Calculated properties

| Compound | Symmetry | Case | Method | Remark | γ_surf [J/m²] |
|---|---|---|---|---|---|
| In2Se5 | C2/m | (10-1) facet | r2SCAN+rVV10 | perhaps lowered by a distortion | 0.17 |
| MgN4W2 | Pnnm | (111) facet | r2SCAN | - | 1.10 |